Computed values

H2 adsorbed on Mo(110) precovered with 10.7 H per nm², 1.12 nm² cell; rev-vdW-DF2 (remark: this method missed its lab check on clean surfaces; it may split as it lands); surface binding energy of the adsorbate, E_b (negative if bound) -0.17 eV; coverage-induced change in adsorption energy from the clean surface (positive if weaker) 0.23 eV
alpha-Al2O3 in R-3c, #167, missing oxygen atom, net spin moment: 0 μB for charge +2, 1 μB for charge +1; HSE06 + one-dimensional multiphonon theory (remark: other routes probably dominate; such values missed their lab check badly, and real capture can be far faster); direct nonradiative multiphonon electron capture cross section at T = 300 K, initial charge state +2 7.2e-24 cm²; direct nonradiative multiphonon electron capture cross section at T = 150 K, initial charge state +2 2.4e-24 cm²; direct nonradiative multiphonon electron capture cross section at T = 450 K, initial charge state +2 6.6e-23 cm²; electron capture coefficient C_n at 300 K by direct multiphonon capture, initial charge state +2 1.4e-16 cm³/s; thermal activation energy of σ_n near 300 K, electron capture at q = +2 0.10 eV
monolayer PtSe2 on a polar monolayer of α-In2Se3-type Ga2S3, 1×1 on 1×1 cells, the polar layer strained to fit, the polar layer's dipole towards PtSe2, which lies on its fourfold side; r²SCAN+rVV10 (remark: not checked against measurements); highest valence-band energy minus the top-side vacuum energy, at 0.21 of the way from the Γ point to the K point -5.950 eV; contribution of layer 1 from the bottom to the valence band maximum 18 %; contribution of layer 2 from the bottom to the valence band maximum 82 %; CB minimum w.r.t. the vacuum above the top surface (k at 0.44 of Γ→M) -4.360 eV; layer 1 contribution to the CBM (layers counted from the bottom) 3 %; layer 2 contribution to the CBM (layers counted from the bottom) 97 %
a-SiO2, one NO molecule, at the TS, bottleneck of one cell, ring = 8 Si + 8 O, d(bottleneck center–nearest atom) = 2.04 Å in the unperturbed host, guest–host d_min = 2.47 Å for N···O; r²SCAN+rVV10 (remark: a learned potential made the glass; the search can miss sites where the gas takes an electron or reacts); overall charge on the molecule by Bader partitioning -0.04 e; molecular spin population as a fraction of that of the isolated molecule 0.97; length of the intramolecular bond (r_intra) 1.168 Å; maximum displacement magnitude among the glass matrix atoms 0.61 Å; glass strain energy 0.42 eV
bare W(110), reaction MoOF4 → MoOF3* + F* at a full inhibitor layer of acetic acid (bound by AcOH → C2H3O2* + ½ H2; 7.4 per nm²), 1.48 nm² cell; r²SCAN+rVV10 (remark: not checked against measurements; the inhibitors move aside, over an unknown barrier); ΔE, separated reactants → adsorbed products -0.83 eV
gas-phase reaction Se(SH)2 → Se(SH) + SH; a collision-limit estimate on ωB97M-V//PBE0-D3(BJ) (remark: not checked against measurements); log10 k_∞ (s⁻¹), upper bound, 200 °C -5.9; log10 k_∞ (s⁻¹), upper bound, 300 °C -1.8; log10 k_∞ (s⁻¹), upper bound, 400 °C 1.0
lanthanum-doped wurtzite Al0.75Sc0.25N (16.7% of cation sites), (0001) film, -2% biaxial strain, Al28Sc12La8N48 SQS cell, homogeneous polarization switching via the h-BN-like structure; r2SCAN meta-GGA (remark: the same calculation in r2SCAN+rVV10 missed its lab check; real films switch at far lower fields); homogeneous-switching coercive field from the path's steepest slope, forward 39.5 MV/cm; intrinsic coercive field from max. dE/dP along the path, backward switching 41.1 MV/cm
otherwise H-covered Si (001)-2×1 surface with −3.0% in-plane lattice strain, reaction Cl* + H* → HCl(g) (recombinative desorption) at neighbouring atoms of two dimers in one row (Si-Cl and Si-H), surface cell area 2.22 nm²; r²SCAN+rVV10 (remark: a state with two lone dangling bonds may have a lower, spin-polarized form); zero-point correction to ΔE_rxn, to the separated products -0.08 eV